HSE06 hybrid DFT predicts that an Al vacancy near the interface of Al2O3 on Al0.25Ga0.75N(0001) (0.8 Å into the Al0.25Ga0.75N from interface 1, the Ga face, (0001), of Al0.25Ga0.75N against Al2O3, at a site bonded to 3 N + 1 O) (remark: one site in one model; this method missed its lab check) has an isotropic HFCC (14N) of the atom with the largest spin population, charge state +2 of 22.8 MHz. HSE06 hybrid DFT predicts that N_O with added H near the a-SiO$_2$/a-InGaZnO$_4$ interface (6.3 Å into the amorphous InGaZnO4 from interface 2) (remark: one site in one model; this method missed its lab check) has an isotropic HFCC (14N) of the atom with the largest spin population, charge state +1 of 30.8 MHz. HSE06 hybrid DFT predicts that a Ga vacancy with added H near the interface of Al2O3 on GaN(0001) (0.8 Å into the GaN from interface 1, the Ga face, (0001), of GaN against Al2O3) (remark: one site in one model; this method missed its lab check) has an isotropic HFCC (14N) of the atom with the largest spin population, charge state -1 of 34.4 MHz. HSE06 hybrid DFT gives Ga vacancy near the pseudomorphic Al$_{0.5}$Ga$_{0.5}$N/GaN(0001) interface (6.2 Å into the GaN from interface 1, the Ga face, (0001), of GaN against Al0.5Ga0.5N, at a site bonded to 4 N) (remark: one site in one model; this method missed its lab check) an isotropic HFCC (14N) of the atom with the largest spin population, charge state 0 of 12.3 MHz.